{"compound": "low-density amorphous InGaZnO4 (5.24 g/cm³) with one O atom replaced by N", "system": "at an O site originally bonded to Ga at 1.87 Å, In at 2.11 Å, In at 2.15 Å", "method": "HSE06 (relaxed in HSE06)", "remark": "a learned potential made the glass; not checked against measurements, and a related check on crystals missed; one site in one model", "E_c − ε(+1/0) [eV]": 1.02, "E_c − ε(0/-1) [eV]": 1.40, "ε(+1/-1) − E_v [eV]": 1.42, "ε(+1/0) − E_v [eV]": 1.61, "ε(0/-1) − E_v [eV]": 1.23}